DFT results

According to PBEsol on HSE06 geometries, Ga on In's site next to N on O's site in bixbyite In2O3 in Ia-3 (charge 0, spin 1/2, on the In site with 6 O at a mean 2.19 Å, about C1 symmetry, nucleus: In with 6 O at 2.13 to 2.23 Å, 4.19 Å from the atom with the most spin) (remark: the isotropic part lacks core polarization) has a ¹¹⁵In isotropic hyperfine constant of -14.5 MHz and an anisotropic ¹¹⁵In hyperfine interaction constant b (A∥ = a + 2b) of 1.02 MHz.